First-principles data

Task: estimate the HSE06 on r²SCAN geometries result for Sn on In's site at the I2 stacking fault on (0001) in hexagonal indium mononitride (InN) (space group P63mc, No. 186) (net charge +1 e) (remark: not checked against measurements).
Answer: dopant segregation energy at the site closest to the fault plane, taken from the side of the polar fault with the lower dopant energy, negative values meaning segregation is favored 0.115 eV and dopant segregation energy at the most favorable site near the fault, taken from the side of the polar fault with the lower dopant energy, negative values meaning segregation is favored -0.008 eV

Task: estimate the HSE06 on r²SCAN geometries (VASP) result for interstitial K at the extrinsic stacking fault on (111) in cubic germanium (Ge) (space group Fd-3m, No. 227) (net charge +1 e) (remark: not checked against measurements).
Answer: minimum segregation energy over sites in or beside the fault (negative for attraction) -1.267 eV

Q: What does BEEF-vdW on rescaled rev-vdW-DF2 geometries give for Co/Si-terminated CoSi2(110) with one outermost Co atom replaced by W (remark: the same calculation in rev-vdW-DF2 missed its lab check on pure metals; reference state: metastable, as the impurity lies lower away from the site)?
A: The segregation energy relative to the equivalent site 3.8 Å below the surface (negative if this site is favored) is -0.57 eV.

Task: estimate the PBEsol on r²SCAN geometries result for Au on Pt's site at the intrinsic stacking fault on (111) in cubic platinum (Pt) (space group Fm-3m, No. 225) (remark: not checked against measurements).
Answer: E_seg at the site nearest the fault plane, negative for binding -0.065 eV